Computed values

Task: estimate the r2SCAN result for V_W⁰ (site 1 of 2) in MoReS8W2 (space group Pmm2, No. 25) (24-atom host supercell) (remark: doubtful).
Answer: electronic density of states near the Fermi level (within about 0.4 eV) 0.517 states/eV per atom

Q: What does RPBE give for HfN5TiZr3 (space group Imm2, No. 44)?
A: The electronic density of states near the Fermi level (within about 0.4 eV) is 0.378 states/eV per atom and the excess enthalpy over a mechanical mixture of Immm HfZr4N5 and Immm HfTi4N5 is 19.18 meV per atom.

Q: What does PBEsol give for Fe3Gd (space group R-3m, No. 166)?
A: The electronic density of states near the Fermi level (within about 0.4 eV) is 1.218 states/eV per atom, the spin polarization near the Fermi level is -20.86 % and the highest spin magnetic moment among all atomic sites is 6.821 Bohr magnetons.

Q: What does PBEsol give for a neutral Sb vacancy in rock-salt LaSb (space group Fm-3m) (32-atom cell)?
A: The electronic density of states near the Fermi level (within about 0.4 eV) is 0.330 states/eV per atom.